Simulation summary

## Hf<sub>2</sub>ZrSnSe<sub>8</sub> (P3m1)
rVV10 results
formation enthalpy: -1.0 eV per atom

## W<sub>4</sub>Ag (I4/m)
PET-OMAD-S (machine-learned potential) results
formation enthalpy: 0.4 eV per atom

## Nb<sub>3</sub>C (Cmcm)
DFT-r2SCAN results
formation enthalpy: -0.2 eV per atom

## ScPt<sub>2</sub> (I4/mmm)
MS-B86bl results
formation enthalpy: -0.9 eV per atom

## CaZn3SSe3 (P3m1)
DFT-r2SCAN results
formation enthalpy: -1.1 eV per atom

## CoCu<sub>7</sub> (Fmmm)
DFT-PBEsol results
formation enthalpy: 0.1 eV per atom

## Sb3GaN2As2 (Amm2)
r2SCAN+rVV10 results
remark: doubtful: it includes the strain energy of another functional's geometry
formation enthalpy: 0.3 eV per atom

## Pb<sub>3</sub>Hf<sub>2</sub>SnO<sub>9</sub> (P3m1)
WC results
remark: doubtful: it includes the strain energy of another functional's geometry
formation enthalpy: -2.2 eV per atom

## Ba2RuN2 (I4/mmm)
PET-MAD-S 1.6 (machine-learned potential) results
formation enthalpy: -0.6 eV per atom

## CuRh<sub>4</sub>Ti<sub>5</sub> (P4/mmm)
DFT-PBEsol results
formation enthalpy: -0.6 eV per atom

## LaH<sub>2</sub>Br (R-3m)
SCAN+rVV10 results
formation enthalpy: -1.4 eV per atom

## Au<sub>2</sub>SiBi<sub>2</sub> (P2<sub>1</sub>/m)
DFT-r2SCAN results
formation enthalpy: 0.1 eV per atom

## BaTiAs<sub>2</sub>O<sub>8</sub> (P-3)
DFT-HSE06 results
formation enthalpy: -2.2 eV per atom

## Y<sub>3</sub>PtZn<sub>2</sub> (P4/mmm)
WC results
formation enthalpy: -0.7 eV per atom

## MgRuPtAl (F-43m)
rVV10 results
formation enthalpy: -0.7 eV per atom

## InGa<sub>3</sub>P<sub>3</sub>As (R3m)
TM results
remark: doubtful: it includes the strain energy of another functional's geometry
formation enthalpy: -0.3 eV per atom